{"compound": "Eu₂HgAl", "space_group": "Fm3̄m, no. 225", "method": "PET-OMat-S (machine-learned potential)", "remark": "without LO-TO splitting", "highest phonon wavenumber at q = 0 (without LO–TO splitting) [cm-1]": 162}